Calculated properties

Co2Pt in Immm by DFT (r2SCAN) -> density 13.84 g/cm³, energy above competing phases 72 meV/atom, cohesive energy 5.10 eV/atom, states at Fermi level 0.98 per eV per atom